First-principles data

Task: estimate the GW (G0W0@r²SCAN) result for Sc2TlInSe4 in P2/m.
Answer: theoretical band gap 0.81 eV